Computed values

With PET-OMat-S (machine-learned potential), we obtain for Ag3Br2Cl3 (Cm) a Hill shear modulus of 6.15 GPa, a polycrystalline Young's modulus (Hill) of 15.79 GPa, an ω<sub>max</sub>(Γ) of the simulation cell of 261.9 cm⁻¹, a mixing enthalpy with respect to C2/m Ag<sub>3</sub>Cl<sub>5</sub> and C2/m Ag<sub>3</sub>Br<sub>5</sub> of 0.505 meV atom⁻¹, a Poisson's ratio from the Hill-averaged bulk and shear moduli of 0.283 and an isotropic aggregate V<sub>P</sub> of 2.171 km s⁻¹.
Calculations on a Ba1 Br1 P1 Sr1(11-20) slab (R3m) (6.8 Å film) with DFT (PBEsol) yield an EA of 2.4 eV.
With EAM (force field), we obtain for Ag1 Al2 Co1 (Fm-3m) an elastic stiffness c11 of 25.36 GPa, an elastic stiffness c12 of 79.58 GPa and an elastic stiffness c44 of 27.17 GPa.
With r2SCAN+SOC, we obtain for the (0001) surface of Ta2Mo5 (R-3m) (19.3 Å film) a work function Φ of 3.9 eV.